Calculated properties

With PBEsol, we obtain for Sc3Cu2Zn in P4/mmm a ΔHf of -0.31 eV/atom.
Calculations on the (100) surface of LaAgO in P4/nmm (8.0 Å film) with MS0 yield an EA of 2.37 eV.